First-principles data

When a trivalent carbon defect bonded to three silicon atoms near the interface of SiO2 on the polar faces of 4H-SiC (0.8 Å into the 4H-SiC from interface 2, the C face, (000-1), of 4H-SiC against SiO2, total charge 0, reaction: C-H → bare C + H on a nearby anion) is calculated with HSE06 (remark: one path at one site in one model; this method missed its lab check), the forward barrier is 2.76 eV, the reverse barrier is 0.43 eV and the reaction energy (final less initial state) is 2.33 eV.
When Ir4LaB4 [P42/n, no. 86] (cell and coordinates from the r²SCAN meta-GGA) is calculated with PBEsol, the ballistic conductance per area (across the (001) plane) is 0.373 ×10¹⁵ S/m², the ballistic conductance per area (across the (100) plane) is 0.175 ×10¹⁵ S/m², the ballistic conductance per area (across the (110) plane) is 0.181 ×10¹⁵ S/m², the ballistic conductance per area (across the (101) plane) is 0.347 ×10¹⁵ S/m² and the ballistic conductance per area (across the (111) plane) is 0.326 ×10¹⁵ S/m².
We ran ωB97M-V//r2SCAN+rVV10 on the reaction MoO2Cl* + H2 → MoHO2* + HCl on amorphous WO3 with 4.1 OH per nm² (a model of tungsten's native oxide), carrying the product of O-H* + MoO2Cl2 → O-MoO2Cl* + HCl (supercell area of 1.46 nm²) (remark: not checked against measurements; a lower path may exist; one patch of a glass that a learned potential made; the precursor's own reaction is doubtful) and found that its transition-state energy (relative to the separated reactants) is 1.49 eV.
When Sn_4 on clean β-Mo2N(001) (energetically preferred flat adsorption geometry) is calculated with PBEsol, the shortest Sn-Sn distance within the cluster is 3.05 Å, the shortest distance to a surface N atom is 2.55 Å, the net Bader charge on the cluster is -0.10 e, the net Hirshfeld spin moment on the cluster is 0.0 μB and the adhesion energy against the free cluster frozen in this shape (positive if bound) is 10.76 eV.